{"formula": "Mn2Al9", "sg": "P21/c", "case": "double counting: fixed, bands: r2scan, kelvin: 600", "xc": "r²SCAN+DMFT at 600 K with a fixed double counting, paramagnetic", "DMFT spectral gap in the paramagnetic state [eV]": 0.0, "DMFT mass renormalization": 1.37, "Sommerfeld coefficient γ per formula unit from DMFT [mJ/(mol K²)]": 16.1, "long-lived local magnetic moment (DMFT) [μB]": 0.43, "maximum instantaneous local moment along a single axis (DMFT) [μB]": 1.95}
{"formula": "triclinic intermetallic Co5Ni2In11", "sg": "P1, triclinic", "xc": "DFT (LDA)", "remark": "the magnetic order is undecided", "site magnetic moment (max.) [μB]": 1.00, "μ0M [T]": 0.00, "spin polarization ratio at the Fermi energy (absolute value) [%]": 0.00, "energy advantage of parallel spin alignment over the best alternative arrangement [meV per magnetic atom]": -1}
{"formula": "triclinic titanium molybdenum selenide (TiMo6Se8)", "sg": "P-1, triclinic", "xc": "r²SCAN+rVV10", "density [g/cm3]": 6.82, "signed distance to the hull of all other phases (positive above) [meV per atom]": -2, "cohesion energy [eV/atom]": 4.89}
{"formula": "defect stannite zinc gallium selenide", "sg": "I-42m, tetragonal", "xc": "the Wannier-Mott model (on r²SCAN's masses and permittivity)", "remark": "by the Wannier-Mott model", "calculated exciton binding energy Eb accounted for in the optical band gap [eV]": 0.03}
{"formula": "monoclinic lead zirconium oxide (Pb3ZrO5)", "sg": "P2_1/c, monoclinic", "xc": "r²SCAN+rVV10", "mean atomic volume [Å3/atom]": 17.7}
{"formula": "orthorhombic KrF2 (krypton difluoride)", "sg": "P2_12_12_1, orthorhombic", "xc": "r²SCAN+rVV10", "net magnetization [μB/atom]": 0.00}
{"formula": "trigonal intermetallic Ti6Fe7Zn5", "sg": "P-3m1, trigonal", "xc": "DFT-r2SCAN", "net magnetization [μB/atom]": 0.48}
{"formula": "monoclinic NaOH·H2O", "sg": "C2/m, monoclinic", "xc": "r²SCAN+rVV10", "net magnetization [μB/atom]": 0.00}